Compound & Case & Theory & Remark & Result \\
\hline
periclase (MgO) & substitutional Tc on the Mg site (TcMg), net spin 3 μB at charge +2 and 2 μB at charge +1 & DD-r2SCAN & - & mass-weighted displacement ΔQ between charge states +2 and +1 1.07 amu^½ Å; ΔR$_{max}$ between charge states +2 and +1 0.10 Å \\
4H-SiC & complex of substitutional Cl on the C site and substitutional As on the Si site (ClC–AsSi), on the hexagonal site of Si and the quasi-cubic site of C, net spin 1 μB at charge +3 and 0 μB at charge +2 & DFT (r2SCAN) & the pair isn't bound at some charges & mass-weighted displacement ΔQ between charge states +3 and +2 2.12 amu^½ Å; ΔR$_{max}$ between charge states +3 and +2 0.23 Å \\